First-principles data

Formula, Symmetry, System, Theory, Remark, Result, expt.
monoclinic HfPtSe4 (hafnium platinum selenide), "C2/m, monoclinic", on the lattice of TiPtSe4, DFT-LDA, -, density of states within about 0.2 eV of the Fermi energy 0.237 states/eV per atom, -
PtPd2, P-3m1, on the lattice of PtNi2, DFT-LDA, -, density of states within about 0.2 eV of the Fermi energy 1.409 states/eV per atom; ⟨vF⟩ 4.079 10⁵ m/s, -
rhombohedral NbMoN2 (niobium molybdenum nitride), "R-3m, rhombohedral", -, optB88-vdW, -, density of states within about 0.2 eV of the Fermi energy 0.720 states/eV per atom; ⟨vF⟩ 4.943 10⁵ m/s, -
trigonal SiWN2, "P3m1, trigonal", -, DFT (PBE), -, density of states within about 0.2 eV of the Fermi energy 0.089 states/eV per atom, -
tetragonal HfTiN2 (hafnium titanium nitride), "P4/mmm, tetragonal", +3% biaxial strain in the (001) plane, LAK, -, density of states within about 0.2 eV of the Fermi energy 0.441 states/eV per atom; ⟨vF⟩ 6.960 10⁵ m/s; half-trace of the in-plane stress tensor (compression negative) 15.62 GPa, -
Nb2W2CN, P4mm, -, DFT (PBE), -, density of states within about 0.2 eV of the Fermi energy 0.354 states/eV per atom, -
PtCu3Sn4, P2/m, -2% biaxial strain in the (010) plane, DFT (PBE), doubtful, density of states within about 0.2 eV of the Fermi energy 0.342 states/eV per atom; total energy per atom referenced to zero strain 5.647 meV/atom, -
B2 YZn, -, -, DFT (PBEsol), -, density of states within about 0.2 eV of the Fermi energy 1.142 states/eV per atom; ⟨vF⟩ 2.914 10⁵ m/s, -
hexagonal YNb3C3 (yttrium niobium carbide), "P-6m2, hexagonal", "+3% biaxial strain in the (0001) plane, other dimensions held", DFT (PBE), -, density of states within about 0.2 eV of the Fermi energy 1.059 states/eV per atom; total energy per atom referenced to zero strain 31.40 meV/atom; half-trace of the in-plane stress tensor (compression negative) 8.795 GPa, -
cubic Ru3HgC (ruthenium mercury carbide), "Pm-3m, cubic", -, DFT (PBE), doubtful, density of states within about 0.2 eV of the Fermi energy 1.300 states/eV per atom, -
trigonal TiVI6 (titanium vanadium iodide), "P-31m, trigonal", "+1% uniaxial strain along [0001], other dimensions held", DFT-LDA, -, density of states within about 0.2 eV of the Fermi energy 0.734 states/eV per atom; degree of spin polarisation around EF 65.62 %; largest atomic spin magnetic moment 2.014 Bohr magnetons, -
rhombohedral HfTaC2 (hafnium tantalum carbide), "R-3m, rhombohedral", -, rev-vdW-DF2, -, density of states within about 0.2 eV of the Fermi energy 0.280 states/eV per atom; ⟨vF⟩ 7.475 10⁵ m/s, -
rhombohedral SnSi4Ge5, "R3m, rhombohedral", +2% biaxial strain in the (11-20) plane, GFN1-xTB (tight binding), "doubtful: the k-mesh, or the interpolation on it, may be too coarse", density of states within about 0.2 eV of the Fermi energy 0.072 states/eV per atom, -
bcc Fe, -, -2.4% uniaxial strain along [001], LAK, -, density of states within about 0.2 eV of the Fermi energy 0.589 states/eV per atom; ⟨vF⟩ 5.109 10⁵ m/s; degree of spin polarisation around EF -64.51 %; largest atomic spin magnetic moment 2.645 Bohr magnetons, "unstrained Fe (bcc, Im-3m): ordered moment 2.2 μB (for Fe, 0 K, neutron diffraction)"
cubic intermetallic HfNi4Sn, "F-43m, cubic", -1% biaxial strain in the (001) plane, DFT (PBEsol), -, density of states within about 0.2 eV of the Fermi energy 0.859 states/eV per atom; total energy per atom referenced to zero strain 2.233 meV/atom; half-trace of the in-plane stress tensor (compression negative) -2.635 GPa, -
rhombohedral intermetallic IrCu5, "R-3m, rhombohedral", -, DFT-LDA, -, density of states within about 0.2 eV of the Fermi energy 0.631 states/eV per atom, -